Computed values

Crystal	Symmetry	System	Functional	Remark	Result
tetragonal AlTiN2	No. 141	vacancy-assisted antimony migration, atomically ordered alloy, impurity substituting for nitrogen and paired with a vacant nitrogen site	r²SCAN	-	QTAIM charge of Sb in the ground-state configuration -1.80 e; μ(Sb) in the lowest-energy state 0 Bohr magnetons; defect relaxation volume in the ground state 25.1 Å3; shortest Sb-Al distance in the lowest-energy state 2.29 Å; shortest Sb-Ti distance in the lowest-energy state 2.39 Å; shortest Sb-N distance in the lowest-energy state 2.87 Å
hexagonal niobium diboride (NbB2)	No. 191	vacancy-assisted antimony migration, Nb-site substitutional–vacancy pair, vacancy also on the Nb site	r²SCAN	-	QTAIM charge of Sb in the ground-state configuration 0.98 e; μ(Sb) in the lowest-energy state 0 Bohr magnetons; defect relaxation volume in the ground state 3.9 Å3; shortest Sb-B distance in the lowest-energy state 2.30 Å; shortest Sb-Nb distance in the lowest-energy state 2.94 Å
additional antimony atom in the amorphous Cu50Zr50 matrix	-	initially placed in the largest voids and relaxed, averaged over sites	r²SCAN	a learned potential made the glass	q_Bader(Sb) at the lowest-barrier saddle point -1.16 e; V_B(Sb) at the TS of the lowest-E_a hop 26.8 Å3; magnetic moment of Sb at the easiest hop's saddle 0 Bohr magnetons; nearest-neighbor distance of Sb at the saddle point of the lowest-barrier hop 2.60 Å
cubic tantalum monocarbide (TaC)	No. 225	antimony atom occupying a carbon lattice site (SbC)	r²SCAN	-	Bader charge on Sb -0.85 e; Sb magnetic moment 0 Bohr magnetons; relaxation volume 21.0 Å3; shortest Sb-Ta interatomic distance 2.53 Å; shortest Sb-C interatomic distance 3.17 Å